We ran HISS on an Os dopant on a Mg site in rock salt magnesium oxide (μ_tot(q = 0) = 0 μB, μ_tot(q = -1) = 1 μB) (remark: this method missed its lab check) and found that its (0/−) charge transition level above the VBM is 7.29 eV and its (0/−) charge transition level below the CBM is 0.52 eV. When 7.6×10²⁰ cm⁻³ S-doped SiC (polytype 3C, F-43m, Si-site dopant fraction 1.56%) (ordered neutral dopants, r2SCAN lattice parameters of the pristine host, site symmetry -43m, spin-orbit coupling neglected) is calculated with r²SCAN (remark: not checked against measurements; another form is close in energy, and other methods may prefer it), the number of free electrons donated by each dopant atom is 2. When Lu on Hf's site next to Ti on Hf's site in monoclinic HfO2 (P21/c) (charge 0, spin 1/2, about C1 symmetry, nucleus: O with 1 Ti at 1.82 Å, 1 Hf at 2.19 Å and 1 Lu at 2.24 Å, 2.58 Å from the atom with the most spin) is calculated with DD-PBE0 on HSE06 geometries (remark: the sign means little, as η is near 1), the electric quadrupole interaction constant eQV_zz/h of O-17 is -2.06 MHz. When layered hexagonal (held flat) AlN with Ca on 16.7% of the cation sites and Si on 16.7% of the cation sites (clamped to the wurtzite phase's (0001) plane at 0% biaxial strain, one quasi-random Al32Ca8Si8N48 cell) is calculated with r2SCAN+rVV10, the cell volume per cation is 20.68 Å³, the c/a is 1.484 and the mean in-plane stress (tensile positive) is -23.1 GPa. We ran ωB97M-V/SMD//B3LYP-D4 with 12 explicit outer waters and a learned potential's vibrations on the aqueous conversion of [Hg(NH2OH)(OH)(H2O)]⁺ (T-shaped, singlet, ligand bound by 1 amine N, protonated at O on N) to [Hg(NH2OH)(OH)]⁺ (linear, singlet, ligand bound by 1 amine N, protonated at O on N) (balanced by liquid water; ligand, in any protonation state: hydroxylamine) (remark: not checked against measurements; unsure by about 10 kJ/mol) and found that its standard ΔG at 25 °C is 23.0 kJ/mol. When interstitial Ar at the 90° Shockley partial in Si (Fd-3m) (Burgers vector 1/6⟨112⟩, line along ⟨110⟩, glide plane (111), core structure: glide set, with the single-period reconstruction, one defect per 15.4 Å of line) is calculated with HSE06 on r2SCAN geometries (remark: not checked against measurements), the most stable charge state at the dislocation core with the Fermi level at mid-gap is 0.00 e, the most stable charge state in the bulk with the Fermi level at mid-gap is 0.00 e, the +2/+1 charge-state transition energy in the bulk crystal, away from the dislocation, referenced to the bulk valence band edge is 0.14 eV and the +1/0 charge-state transition energy in the bulk crystal, away from the dislocation, referenced to the bulk valence band edge is 0.29 eV. We ran r2SCAN+rVV10 on an isolated Co adatom on Mo(110) with 25% Ir in the top layer (remark: the added element's arrangement is assumed) and found that its shortest distance to an Mo atom at the transition state of the lowest-barrier hop is 2.34 Å, its saddle-point height over the outermost atom of the clean surface, lowest-energy hopping path is 1.83 Å, its Bader charge at the transition state for the most favourable hop is -0.12 e and its adatom spin moment magnitude (Hirshfeld) at the lowest-barrier hopping saddle point is 1.91 μB. When an In atom (bonded to 5 O; 3.63 Å from the defect) at an O vacancy holding one H (charge +1; as H on metal; the missing O was bonded to 2 In and 1 Ga; nearest metals Ga at 1.9 Å, In at 2.1 Å, In at 2.2 Å, In at 3.4 Å and In at 3.6 Å) in amorphous In-Ga oxide (In:Ga = 2:1) is calculated with r²SCAN (remark: not checked against measurements; a learned potential made the glass; without the cell's charged background, about 0.2 eV higher per unit of positive charge; with the core hole its sign may differ), the ΔE_B(In 1s, initial state) with respect to the pristine-film In average is 0.15 eV and the In 1s BE shift (initial state only, same atom, defective minus pristine) is 0.06 eV. We ran HSE on an Ir dopant on an Al site in α-alumina (R-3c) (charge +3, spin 3/2, about C3 symmetry, nucleus: Al with 6 O at 1.78 to 2.15 Å, 2.79 Å from the atom with the most spin) (remark: the isotropic part lacks core polarization) and found that its a_iso(²⁷Al) is -1.51 MHz and its b(²⁷Al) = (A_∥ − A_iso)/2 is 0.70 MHz. We ran r2SCAN+rVV10 on the reaction Si-O + H2O → Si-OH + H-O of one molecule with one Si-O bond in amorphous phase of TiSi2O6 (3 typical bonds, averaged) (remark: barely checked against measurements; a learned potential made the glass; probably about 0.2 eV too low, to judge by coupled cluster on molecules; the search is unsure in glasses with a metal; at some sites the attacked bond doesn't fully break; at some sites a higher saddle may lie on the way; at some sites it includes the molecule's move from another atom, where it may react more easily) and found that its activation energy E_a from the lowest-energy pre-reaction state at the bond is 1.75 eV. We ran r2SCAN+rVV10 on a gain peak (mostly the O-H stretch of OH bonded to Al) in the infrared difference spectrum (after less before, reacting groups only, field normal to the surface, 20 cm-1 line width) of the step O-AlMe(OiPr)* + H2O → O-Al(OH)(OiPr)* + CH4 (earlier: AlMe2(OiPr) monomer binds at O-H and loses Me as CH4) on OH-terminated amorphous InGaZnO4 (6.9 OH nm⁻²) (1.2 nm² supercell) (remark: such values missed their lab check in r2SCAN+rVV10; one small patch, and a learned potential made the glass; the product may have lower forms) and found that its harmonic vibrational wavenumber ν̃ is 3910 cm⁻¹. When a C atom (bonded to H, O and 2 C) of intact adsorbed AlMe2(OiPr) on pristine copper (111) substrate (at a coverage of 0.67/nm²) is calculated with r2SCAN ΔSCF on r2SCAN+rVV10 geometries (remark: not checked against measurements), the core-level C 1s binding-energy shift (relative to C bonded to H, O and 2 C in gaseous AlMe2(OiPr), after adding the adsorbate-free surface's work function) is -0.91 eV, the initial-state part of the C 1s shift (relative to C bonded to H, O and 2 C in gaseous AlMe2(OiPr), after adding the adsorbate-free surface's work function) is 1.06 eV and the final-state (screening) part of the C 1s shift (relative to C bonded to H, O and 2 C in gaseous AlMe2(OiPr), after adding the adsorbate-free surface's work function) is -1.97 eV. When a C DB backed by three Si atoms near the interface of SiO2 with the polar faces of 4H-SiC, interface model 4 (0.9 Å inside 4H-SiC from interface 2, SiO2/4H-SiC on the (000-1) C face) is calculated with HISS (remark: one site in one model; one charge is only metastable; the same calculation in HSE06 failed its lab check), the position of the +1/0 charge transition level relative to the valence-band maximum of 4H-SiC is -0.18 eV. When the precursor complex for gas-phase oxidative addition, Rh(Me-amd)(CO) + SiH2Cl2 → RhH(Me-amd)(SiHCl2)(CO) (singlet; Me-amd: N,N'-dimethylacetamidinate) is calculated with r2SCAN-D4//ωB97X-D3(BJ) (remark: not checked against measurements), the relative enthalpy ΔH at 298 K (isolated reactants taken as zero) is -106.6 kJ/mol. We ran PBEsol on HSE06 geometries on the complex formed by a C dopant on a N site and an O dopant on a N site in w-aluminum nitride (charge +1, spin 1/2, about C1 symmetry, nucleus: Al with 3 N at 1.88 to 1.90 Å and 1 C at 1.95 Å, 1.95 Å from the atom with the most spin) and found that its aluminum-27 nuclear quadrupole coupling eQV_zz/h is 3.65 MHz and its net unpaired spin inside the atomic Voronoi polyhedron is 0.006 electrons. When a Ga atom (bonded to 4 O; 3.34 Å from the defect) at an O vacancy holding one H (charge +1; as H on metal; the missing O was bonded to 1 In and 2 Ga; nearest metals Ga at 1.7 Å, Ga at 1.8 Å, In at 2.6 Å, Ga at 3.3 Å and In at 3.7 Å) in amorphous In-Ga-O with In:Ga = 1:5 is calculated with r²SCAN (remark: not checked against measurements; a learned potential made the glass; without the cell's charged background, about 0.2 eV higher per unit of positive charge; with the core hole its sign may differ), the ΔE_B(Ga 1s, initial state) with respect to the pristine-film Ga average is 0.07 eV and the Ga 1s BE shift (initial state only, same atom, defective minus pristine) is -0.02 eV. When the band of the O-H stretch of weakly hydrogen-bonded OH bonded to Si (the highest in wavenumber of 3 such; 2 modes per cell) at the reacting site after the step Zr-O-H* + HfCl4 → Zr-O-HfCl3* + HCl (earlier: ZrCl4 binds at O-H and loses Cl as HCl, then H2O replaces the grafted group's Cl with OH, releasing HCl (three times)) on α-cristobalite SiO2(101) surface with 4.9 single silanol groups per nm² (1.6 nm² supercell) is calculated with rev-vdW-DF2 (remark: not checked against measurements; the product may have lower forms), the absolute IR intensity A per cell (E-field perpendicular to the surface) is 22 km/mol. When the dissociation of adsorbed SiH2I2 into adsorbed SiH2I and I on Ni/Si-terminated NiSi(111) with 7.8 preadsorbed Ni atoms per nm² (1.16 nm² surface supercell) is calculated with RPBE//rev-vdW-DF2 (remark: not checked against measurements; the surface itself rearranges; an adsorbate has partly split; an adsorbed state may be short-lived; it may split as it lands; a bond is so stretched that an adsorbate may be little more than its pieces), the reaction energy relative to isolated adsorbed species, without coadsorbate interactions is -0.43 eV. We ran r²SCAN on a Zn atom (bonded to 4 O at 2.00 to 2.19 Å) in amorphous oxide with a metal composition of In:Ga:Zn = 1:3:6 (undefected host, quenched structure no. 5) (remark: such values missed their lab check; a learned potential made the glass) and found that its ⁶⁷Zn quadrupole coupling C_Q (eQV_zz/h) is 19.3 MHz and its asymmetry η_Q of the quadrupole coupling tensor is 0.51. When the interfacial fluorine interstitial in coincidence-matched NiSi2(111)/3C-SiC(111) with Si termination on both slabs (area per solute 1.13 nm², supercell with 9:13 surface cells, rotation angle 13.9°, in-plane strains in SiC of 2.9% and 2.9%) is calculated with r²SCAN (remark: this method missed its lab check; an idealized interface, with no sites tried inside the SiC; the conductor would break within itself first), the change in ideal work of separation per segregant atom, Rice-Wang thermodynamic model, segregant on the NiSi2 fracture surface (negative if embrittling) is -1.96 eV and the W_sep(segregated) − W_sep(clean) per unit area, solute on the NiSi2 fracture surface is -0.28 J/m2. When the gas-phase silylation Ir(acac)3 + SiH4 → Ir(SiH3)(acac)2 + Hacac (Hacac: acetylacetone (enol), acac: acetylacetonate) is calculated with PBE0-D3(BJ)//ωB97X-D3(BJ) (remark: not checked against measurements; part of the path wasn't followed, so the barrier may be higher), the activation enthalpy ΔH‡ at 298 K for the singlet pathway from isolated reactants is 68.0 kJ/mol. When an In atom (bonded to 4 O at 1.98 to 2.20 Å; 3.3 Å from the defect's centre; 6.7 Å into the amorphous In3GaZn2O8 from the other interface) at an O vacancy (charge 0; 6.8 Å into the amorphous In3GaZn2O8 from the interface) in a stack of Al2O3 on In3GaZn2O8 (both amorphous) is calculated with r2SCAN ΔSCF on HSE06 geometries (remark: atoms' shifts narrowly missed their lab check; one small model of the interface; includes a wider rearrangement of the stack; atoms move off their sites), the change in the same atom's In 3d binding energy on introducing the defect is 0.00 eV. When a surface Ru atom (bonded to 9 Ru, and to 2 C and Co of the adsorbate; 1.0 Å below the adsorbate-free surface's top heavy atom) beside reacted dicobalt hexacarbonyl tert-butylacetylene (split into C12H9Co2O6 (on O and Ru) and H (on Ru)) on (2×2)-O/Ru(0001) (0.25 ML, hcp hollow) (at a coverage of 0.57/nm²) is calculated with r2SCAN ΔSCF on r2SCAN+rVV10 geometries (remark: its lab check passed, but had no case like this; other products may be lower), the BE(Ru 3d5/2) relative to the Fermi edge with single-line experimental calibration is 279.98 eV, the Ru 3d5/2 binding energy shift relative to the substrate peak is -0.01 eV, the Ru 3d5/2 initial-state shift vs. the substrate line is 0.00 eV and the Ru 3d5/2 core-level shift from the substrate line (final-state part only) is -0.01 eV. We ran r²SCAN on an Au dopant on a Ga site in cubic gallium arsenide (μ_tot(q = +1) = 3 μB, μ_tot(q = 0) = 2 μB) (remark: the spin is unsure; one charge would lose its carrier to a band; such barriers missed their lab check, and real ones can be far lower) and found that its classical activation energy for hole capture at charge 0, from the CC diagram is 0.11 eV.